Simulation summary

Co4B6O13(100) surface (space group I-43m), terminated by a half layer of B over 2 Co by r2SCAN+U → filled surface-state level above Ev 0.94 eV, isotropic part of the surface stress tensor (positive for tension) -1.1 N/m
ordered MgTe0.2Se0.8(001) surface (space group I-4m2), terminated by a half layer of Te over Mg by r2SCAN+rVV10 → filled surface-state level above Ev 1.13 eV, isotropic part of the surface stress tensor (positive for tension) 0.8 N/m
Ca3Fe4V6O24(001) surface (space group P-1), terminated by FeO2 over V by r2SCAN+U → filled surface-state level above Ev 0.49 eV, isotropic part of the surface stress tensor (positive for tension) -0.5 N/m
LaCuO2(10-10) surface (space group P63/mmc), terminated by CuO2 over 2 La by r²SCAN → filled surface-state level above Ev 0.39 eV, isotropic part of the surface stress tensor (positive for tension) 0.2 N/m
BaSi2O2N2(010) surface (space group Pbcn), terminated by N over Si by r²SCAN → filled surface-state level above Ev 0.11 eV, isotropic part of the surface stress tensor (positive for tension) 0.5 N/m
perovskite YGaO3(100) surface, terminated by 2 O over Y by r²SCAN → filled surface-state level above Ev 0.56 eV, surface LUMO depth below the bulk conduction band minimum 0.83 eV, isotropic part of the surface stress tensor (positive for tension) 1.1 N/m
BaCaZnP2 (space group Cmc21), (010) surface, ending in Ba over P by r2SCAN+rVV10 → filled surface-state level above Ev 0.12 eV, isotropic part of the surface stress tensor (positive for tension) 0.7 N/m
CsSCN (space group Pnma), (100) surface, ending in S over C (out of CsC), N, Cs (out of CsC) and S by r2SCAN+rVV10 → filled surface-state level above Ev 0.99 eV, isotropic part of the surface stress tensor (positive for tension) 0.1 N/m
ordered Sr0.75Ca0.25O(201) surface (space group Cmmm), terminated by Sr3CaO4 over Sr3CaO4 by r²SCAN → filled surface-state level above Ev 0.23 eV, surface LUMO depth below the bulk conduction band minimum 0.53 eV, isotropic part of the surface stress tensor (positive for tension) 1.8 N/m
Ba2SnS4(100) surface (space group Ama2), terminated by a half layer of Ba over S by r2SCAN+rVV10 → filled surface-state level above Ev 0.22 eV, isotropic part of the surface stress tensor (positive for tension) 0.1 N/m
21R-SiC (space group R3m), (11-20) surface, ending in SiC over SiC by r²SCAN → filled surface-state level above Ev 0.46 eV, surface LUMO depth below the bulk conduction band minimum 0.75 eV, isotropic part of the surface stress tensor (positive for tension) -1.1 N/m
GaP3O9(100) surface (space group P21/c), terminated by 2 O over Ga by r²SCAN → filled surface-state level above Ev 1.00 eV, surface LUMO depth below the bulk conduction band minimum 1.53 eV, isotropic part of the surface stress tensor (positive for tension) 1.5 N/m